DFT results

We ran r2SCAN meta-GGA on AuGeSi in Pmm2 and found that its ρλ product along the least favorable axis is 249 ×10⁻¹⁶ Ω m². When NaEu₂Se₃ in Immm is calculated with r²SCAN+rVV10, the ρλ product along the least favorable axis is 81.1 ×10⁻¹⁶ Ω m² and the current spin polarization is 100 %.